Q: What does rev-vdW-DF2 give for NbMo₂Al (space group P4/mmm)?
A: The electronic density of states near the Fermi level (within about 0.4 eV) is 0.945 states/eV per atom.

Q: What does r2SCAN give for Ta₂V₂GeSi (space group P4mm)?
A: The electronic density of states near the Fermi level (within about 0.4 eV) is 0.524 states/eV per atom.

Task: estimate the r2SCAN result for hexagonal divanadium nitride.
Answer: electronic density of states near the Fermi level (within about 0.4 eV) 0.576 states/eV per atom

Task: estimate the r2SCAN+SOC result for HfNb₂N (space group P4/nmm).
Answer: electronic density of states near the Fermi level (within about 0.4 eV) 0.791 states/eV per atom

Task: estimate the r2SCAN result for Sc₂Ag₂Cu₂InGa (space group P-4m2) (1 + 1 superlattice).
Answer: electronic density of states near the Fermi level (within about 0.4 eV) 0.353 states/eV per atom

Task: estimate the PBEsol result for silver (space group Im-3m).
Answer: electronic density of states near the Fermi level (within about 0.4 eV) 0.275 states/eV per atom, C11 107.9 GPa, C12 118.9 GPa and C44 67.57 GPa

Q: What does PBEsol give for Ti₃Mn₃O (space group P31m) (1 + 1 superlattice)?
A: The electronic density of states near the Fermi level (within about 0.4 eV) is 1.035 states/eV per atom, the DOS spin polarization near EF is -10.85 % and the largest local magnetic moment (spin contribution) is 2.680 Bohr magnetons.

Q: What does HSE12+SOC give for NbPd (space group P4/nmm)?
A: The electronic density of states near the Fermi level (within about 0.4 eV) is 0.527 states/eV per atom.

Task: estimate the PBEsol result for Nb₂S₃ (space group P2₁/m) (remark: doubtful: the cell's symmetry or starting geometry may have kept it from a lower structure).
Answer: electronic density of states near the Fermi level (within about 0.4 eV) 0.463 states/eV per atom

Task: estimate the r2SCAN result for Ti2FeCoNi2GaAl (space group Pmm2) (1 + 1 superlattice).
Answer: electronic density of states near the Fermi level (within about 0.4 eV) 0.384 states/eV per atom, DOS spin polarization near EF 58.13 % and largest local magnetic moment (spin contribution) 1.263 Bohr magnetons

Task: estimate the PBEsol result for SnGe₄C (space group Cm).
Answer: electronic density of states near the Fermi level (within about 0.4 eV) 0.131 states/eV per atom

Task: estimate the PBEsol result for Co₂Ag (space group I4/mmm).
Answer: electronic density of states near the Fermi level (within about 0.4 eV) 0.900 states/eV per atom, DOS spin polarization near EF -62.49 %, largest local magnetic moment (spin contribution) 1.617 Bohr magnetons, MAE (positive for easy axis) -0.051 meV/atom, MCA energy density (+ easy axis, − easy plane) -0.651 MJ/m³ and mL (most magnetic element) 0.069 Bohr magnetons

Task: estimate the PBEsol result for FeB-type titanium monosilicide.
Answer: electronic density of states near the Fermi level (within about 0.4 eV) 0.401 states/eV per atom

Q: What does PBEsol give for Ge2AsP (space group Amm2) (3 + 3 superlattice) (remark: doubtful: the k-mesh, or the interpolation on it, may be too coarse)?
A: The electronic density of states near the Fermi level (within about 0.4 eV) is 0.242 states/eV per atom.

Q: What does WC give for TiCu₂ (space group P6/mmm)?
A: The electronic density of states near the Fermi level (within about 0.4 eV) is 0.723 states/eV per atom.

Task: estimate the r2SCAN result for Cr3Si-type Nb₃Sb.
Answer: electronic density of states near the Fermi level (within about 0.4 eV) 0.673 states/eV per atom

Task: estimate the LDA result for MoWV8 (space group P4/m) (1 + 1 superlattice).
Answer: electronic density of states near the Fermi level (within about 0.4 eV) 1.358 states/eV per atom

Q: What does r2SCAN give for Ta₄W₂TiAl (space group P4/mmm) (2 + 2 superlattice)?
A: The electronic density of states near the Fermi level (within about 0.4 eV) is 0.883 states/eV per atom.

Q: What does HSEsol give for HfTiPd₆ (space group P4/mmm) (2 + 2 superlattice)?
A: The electronic density of states near the Fermi level (within about 0.4 eV) is 0.423 states/eV per atom.

Q: What does PBEsol give for VRh (space group P4/mmm)?
A: The electronic density of states near the Fermi level (within about 0.4 eV) is 1.082 states/eV per atom.

Q: What does HSE06 give for Mo₂CoNi (space group I4/mmm)?
A: The electronic density of states near the Fermi level (within about 0.4 eV) is 0.509 states/eV per atom, the DOS spin polarization near EF is 21.53 % and the largest local magnetic moment (spin contribution) is 1.708 Bohr magnetons.

Q: What does PBEsol give for Nb₂MoCu (space group P4/mmm)?
A: The electronic density of states near the Fermi level (within about 0.4 eV) is 0.758 states/eV per atom.

Q: What does HISS+SOC give for LaPd₂SbP (space group P4/nmm)?
A: The electronic density of states near the Fermi level (within about 0.4 eV) is 0.278 states/eV per atom.

Q: What does r2SCAN give for cobalt monosilicide (space group C2/m)?
A: The electronic density of states near the Fermi level (within about 0.4 eV) is 0.508 states/eV per atom.